compound	case	functional	remark	reaction enthalpy at 298 K [kJ/mol]
gas-phase ligand-exchange reaction TaF5 + AlCl3 → TaClF4 + AlCl2F	-	PBE0-D3(BJ)//ωB97X-D3(BJ)	not checked against measurements	7.5
gas-phase reaction Fe(acac)3 + NH3 → Fe(NH2)(acac)2 + Hacac	acac: acetylacetonato	r2SCAN-D4//PBE0-D3(BJ)	not checked against measurements; a ground state's spin is unsure	93.6